| compound | case | functional | d_min(S-Rh) [angstrom] | Q_Bader of solute S [e] | increase in normal expansion over the pure, solute-free grain boundary [angstrom] |
|---|---|---|---|---|---|
| S at the Σ5 (001) twist grain boundary in fcc Rh | substituting for Rh, 1.38 solute atoms per nm² | r2SCAN | 2.21 | -0.30 | 0.00 |